Computed values

1. Pb2TeS (R-3m), (11-20) surface, 8.9 Å film: revPBE calculated band gap 1.3 eV
2. beta-BaZn2As2 (I4/mmm), (101) surface, 11.7 Å film: GGA-PBEsol electron affinity 4.1 eV
3. BiSbS<sub>3</sub> (#160), two-dimensional structure, layer count 2: PBE+D3(BJ) calculated smallest direct gap 0.619 eV
4. Si2GeN4 (P21/m): GGA-PBEsol energy of formation -0.9 eV per atom
5. MgCuP (Pnma), (100) surface, 9.7 Å film: GGA-PBEsol work function 2.8 eV
6. HgLiP (#160), v<sub>Li</sub><sup>0</sup>, biaxially strained by +3% in the (111) plane, supercell of 24 atoms, pure-element chemical potentials: PBE+D3(BJ) (remark: doubtful) defect formation energy 1.9 eV
7. orthorhombic V<sub>2</sub>O<sub>5</sub> (#59), two-dimensional structure, layer count 2: PBE+D3(BJ) mean distance to the nearest neighbour 1.699 Å, height between the outermost atoms 8.762 Å, mean spacing of the layers 4.512 Å
8. NiCoFe<sub>2</sub> (1 1 0) (#47), film 8.2 angstroms in thickness: GGA-PBE net moment 1.9 μB per atom
9. L12 Pt3In (Pm-3m), Ag substituting for In, 1 in 8: optB88-vdW (remark: doubtful: it includes the strain energy of another functional's geometry) substitution energy 1.7 eV
10. Au<sub>2</sub>K<sub>2</sub>GeSe<sub>4</sub> (0 1 0) (#70), film 10.5 angstroms in thickness: GGA-PBE surface energy 0.2 J/m²
11. orthorhombic RuZrP, As<sub>P</sub>, substituted fraction x = 1/8: rev-vdW-DF2 density of states within about 0.4 eV of the Fermi level 0.554 states/eV per atom
12. B20 NiSi (P213): GGA-PBEsol density of states within about 0.2 eV of the Fermi level 0.343 states/eV per atom
13. GeS<sub>2</sub>, Ge<sub>S</sub><sup>0</sup> in a sheet, 36 atoms per supercell: GGA-PBE height between the outermost atoms 3.373 Å, mean outward shift of the defect site's first shell of neighbours -0.016 Å, largest shift of a host atom 0.506 Å
14. InN (11-20), film 7.1 angstroms in thickness: MS2 ionization potential 5.4 eV
15. monoclinic AlNbO4 (C2/m), (100) surface, 5.8 Å film: GGA-PBEsol mean distance to the nearest neighbour 1.842 Å, distance between the film's outermost nuclei 4.070 Å, shortest distance between two atoms 1.805 Å
16. In2GaAl3P6 (Cm): GGA-PBE mean electronic relative permittivity 9.399, long-wavelength refractive index (mean over directions) 3.066
17. MgO: GGA-PBEsol longitudinal speed of sound in a polycrystal 9.579 km/s, transverse speed of sound in a polycrystal 6.011 km/s, elastic Debye temperature 924.5 K [measured: longitudinal speed of sound = 9.692 km/s, transverse speed of sound = 6.05 km/s (rock salt, polycrystal), Debye temperature = 940 K (periclase, approximate value)]
18. GeSb<sub>2</sub>Se<sub>2</sub>Te<sub>2</sub> (10-11) (#166), film 10.6 angstroms in thickness: r²SCAN mean distance to the nearest neighbour 2.711 Å, distance between the film's outermost nuclei 11.41 Å, shortest distance between two atoms 2.497 Å
19. CoNi4Si10 (Immm): LDA density of states within about 0.4 eV of the Fermi level 0.235 states/eV per atom
20. NbTaAsP (0 1 0) (#44), film 10.2 angstroms in thickness: GGA-PBEsol work function 4.7 eV
21. CdO, film, in (001) orientation,, about 12 Å thick, with zinc in place of the outermost cadmium: r²SCAN calculated band gap 0.3 eV
22. Ti<sub>2</sub>WHfO<sub>8</sub> (#35), In<sub>Ti</sub> (site 2 of 2), substituted fraction x = 1/4: GGA-PBEsol net spin moment of the cell 0.627 μB
23. Sc<sub>2</sub>O<sub>3</sub> (1 0 0) (#12), film 5.6 angstroms in thickness: rigid-ion Morse (force field) surface energy 1.5 J/m²
24. AlInPAs (#160): HSE calculated smallest direct gap 1.812 eV